| crystal | symmetry | case | theory | work function φ [eV] | experiment |
|---|---|---|---|---|---|
| CaAuSb | P63/mmc | (10-13) surface | r²SCAN+rVV10 | 3.29 | - |
| Sc3Pt2In3 | P-62m, no. 189 | (10-10) face | r²SCAN | 4.01 | - |
| WSi | P4/nmm, no. 129 | (001) face | r²SCAN | 4.21 | - |
| Mn4Pt2Zn2C | P4/mmm | (112) surface | r²SCAN | 4.58 | - |
| TcMn2Os | P4/mmm | (311) surface | r²SCAN | 4.22 | - |
| VCo3Pd2 | C2/m, no. 12 | (001) face | r²SCAN | 4.57 | - |
| Hf2Ti5 | R-3m, no. 166 | (10-17) face | r²SCAN | 3.26 | - |
| B20 CoSi | P213 | (100) surface, no spin | GGA-PBEsol | 4.63 | CoSi (P213): work function = 4.87 eV (polycrystal) |
| LaMnSbTe | P4/nmm, no. 129 | (101) face | r²SCAN+rVV10 | 4.41 | - |
| Fe7Al | R-3m, no. 166 | (11-23) face | r²SCAN | 4.18 | - |
| NbMn2 | Fd-3m, no. 227 | (110) face | r²SCAN+rVV10 | 4.07 | - |
| MnCo | P4/nmm, no. 129 | (001) face | r²SCAN | 3.53 | - |